Simulation summary

According to r²SCAN, Tc₂YNaO₆ [P2₁/m] has a density of 5.86 g/cm^3, an energy relative to the most stable decomposition products of -4 meV atom⁻¹ and a cohesive energy of 5.78 eV/atom.
At the r2SCAN+rVV10 level, Nd3(OH)9·4H2O [Pm] shows a density of 3.88 g/cm^3 and an energy relative to the most stable decomposition products of 20 meV atom⁻¹.
According to r2SCAN+rVV10, Au₂AgSI [P2₁] has a density of 8.62 g/cm^3, an energy relative to the most stable decomposition products of 41 meV atom⁻¹ and a cohesive energy of 3.16 eV/atom.
According to r²SCAN, NbCuAl [Imma] has a density of 7.00 g/cm^3, an energy relative to the most stable decomposition products of -36 meV atom⁻¹, a cohesive energy of 5.00 eV/atom and a D(EF) of 0.46 per eV per atom.
At the r²SCAN level, Bi₃Rh₈Mg₃Y₂ [Pm3̄m] shows a density of 10.08 g/cm^3, a cohesive energy of 4.44 eV/atom and a D(EF) of 0.77 per eV per atom.
At the r²SCAN level, Os₂Nb [Cmcm] shows a density of 17.05 g/cm^3, an energy relative to the most stable decomposition products of 195 meV atom⁻¹, a cohesive energy of 7.55 eV/atom and a D(EF) of 1.07 per eV per atom.
At the r²SCAN level, Ga₂Co₃La [P6/mmm] shows a density of 7.97 g/cm^3, a cohesive energy of 4.20 eV/atom and a D(EF) of 0.52 per eV per atom.
At the r²SCAN level, Fe₂CoSiN₄ [I4̄2m] shows a density of 5.02 g/cm^3, an energy relative to the most stable decomposition products of 58 meV atom⁻¹ and a cohesive energy of 5.14 eV/atom.
According to r²SCAN, ZnMnGe [P4/nmm] has a density of 6.86 g/cm^3, an energy relative to the most stable decomposition products of 39 meV atom⁻¹, a cohesive energy of 2.93 eV/atom and a D(EF) of 0.48 per eV per atom.
At the r²SCAN level, VO2(M1) [P21/c] shows a density of 4.72 g/cm^3, an energy relative to the most stable decomposition products of 15 meV atom⁻¹, a cohesive energy of 6.07 eV/atom and a D(EF) of 0.42 per eV per atom. As measured, it has a density of 4.65 g/cm³ (specific gravity) and a cohesive energy of 5.96 eV per atom (heats of formation).
At the r²SCAN level, AcYO₂Cl₂ [Ima2] shows a density of 5.88 g/cm^3 and a cohesive energy of 6.09 eV/atom.
According to r²SCAN, KPd2Ge2 [I4/mmm] has a density of 6.42 g/cm^3, an energy relative to the most stable decomposition products of 49 meV atom⁻¹, a cohesive energy of 3.74 eV/atom and a D(EF) of 0.43 per eV per atom.